First-principles data

At the r2SCAN level, the B–Mg complex (B_Si–Mg_Si) in alpha-quartz silicon(IV) oxide (charge 0, C1 symmetry, local vibrational mode: the highest of 4) (remark: its lab check passed, but had no case like this) shows a harmonic frequency ω of 1383 cm-1 and an ω_harm (defect B: ¹¹B → ¹⁰B) of 1422 cm-1. At the r2SCAN level, an O vacancy (charge +1; the missing O was bonded to 2 In and 2 Zn; nearest metals In at 2.0 Å, Zn at 2.4 Å, In at 2.5 Å, Zn at 2.7 Å and Zn at 2.8 Å) in amorphous In-Zn-O with In:Zn = 1:3 (remark: not checked against measurements; a learned potential made the glass; it may ionize in a larger cell; this form is never the stable one in HSE06) shows a square root of the second central moment of the full EPR spectrum due to In, Ga and H hyperfine interactions of 204.2 mT, a standard deviation of the full EPR spectrum due to In, Ga and H hyperfine splittings excluding the largest-contributing nucleus of 28.0 mT and a PR_spin (fraction of cell, ≈150 atoms) of 0.089. At the ωB97M-V//ωB97X-D3(BJ) level, gaseous TaH (name: tantalum monohydride) (remark: a ground state's spin is unsure) shows a Ta 6s weight in the hole orbital created by vertical ionization of 72 %, a Ta 5d weight in the hole orbital created by vertical ionization of 22 % and a √⟨r²⟩ of the orbital emptied upon vertical ionization of 1.8 Å. At the scalar-relativistic r2SCAN level, an isolated pair of neutral S and Rh atoms (lowest electronic state found, positive if the Rh end is positive) shows a dipole at 1.2 Å internuclear separation of 0.82 D, a dipole at 1.3 Å internuclear separation of 1.12 D, a dipole at 1.4 Å internuclear separation of 1.28 D, a dipole at 1.5 Å internuclear separation of 1.44 D, a dipole at 1.6 Å internuclear separation of 1.65 D and a dipole at 1.8 Å internuclear separation of 2.25 D.